Computed values

Q: What does M06-SX give for AlAs2Ga5P4 [P3m1]?
A: The computed energy gap is 1.2 eV.

Task: estimate the r²SCAN result for ordered Al0.25In0.75P [P-43m] (ε_[111] = -3%, uniaxial).
Answer: unit cell dimension a 5.764 Å, volumetric mass density 4.299 g/cm^3, average nearest-neighbor distance 2.430 Å, minimum first-shell distance around In 2.519 Å, longest In bond length in the first coordination shell 2.544 Å and mean transverse strain ε_trans 0.706 %

Task: estimate the sX-LDA result for ISeY [Pmmn] (biaxial ε∥ = -3%, (001) plane).
Answer: computed energy gap 2.4 eV

Task: estimate the HSE result for Cd3Mg3S4Te2 [P3m1].
Answer: computed minimum vertical band gap 1.362 eV and harmonic mean of the directional hole effective masses 0.485 m0

Q: What does r²SCAN give for Na3Li3TePo2 [Imm2] (+1.5% uniaxial strain along [001])?
A: The lowest optical-branch frequency at the BZ center (negative for an imaginary mode) is 43.45 cm⁻¹, the mean electronic dielectric constant ε∞ is 4.605 and the direction-averaged n(0) is 2.146.

Q: What does r²SCAN give for BaN2 [C2/c]?
A: The lowest optical-branch frequency at the BZ center (negative for an imaginary mode) is 87.84 cm⁻¹.

Q: What does PBEsol+SOC give for F2FeO2Pb2 [I4/mmm]?
A: The computed energy gap is 0.0 eV.

Task: estimate the DFT-LDA result for PdV4Zn [P4/mmm] (remark: doubtful: it includes the strain energy of another functional's geometry).
Answer: ΔEf 0.0 eV/atom

Q: What does GGA-PBEsol give for In3BNP3 [Cm]?
A: The average volume per atom is 19 Å³/atom.

Task: estimate the SevenNet-l3i5 (machine-learned potential) result for Hg3PtSn8 [Pm-3m].
Answer: ΔEf 0.0 eV/atom

Q: What does GGA-PBEsol give for Cu2SrZr [P4/mmm]?
A: The ρ0λ averaged over transport directions is 13.21 10⁻¹⁶ Ω m², the ρ0λ within the basal plane is 10.28 10⁻¹⁶ Ω m², the (ρλ)_c is 30.73 10⁻¹⁶ Ω m², the ν_VRH is 0.301, the aggregate compressional wave velocity VP is 4.146 km/s and the aggregate shear-wave velocity VS is 2.212 km/s.

Task: estimate the r²SCAN result for SrAg5Cd [I-4m2].
Answer: computed energy gap 0.0 eV